Computed values

According to ωB97X-D3(BJ), gaseous W(CO)4(py)⁻ (doublet, anion of: tetracarbonyl(pyridine)tungsten) has a largest carbon–tungsten–nitrogen bond angle of 137 degrees.